DFT results

formula  case  functional  remark  reaction enthalpy at 298 K [eV]
the reaction Mo(N(CH3)2)4(g) + 16/3 O3(g) → Mo(s) + 8 CO2(g) + 12 H2(g) + 2 N2(g)  -  CCSD(T) with measured sublimation enthalpies  -  -41.96
reaction Ru(acac)2(CO)2(g) + 5 H2(g) → Ru(s) + 6 CO(g) + 6 CH4(g)  acac: acetylacetonate  ωB97M(2) with measured sublimation enthalpies  the same calculation in ωB97M-V missed its lab check  0.00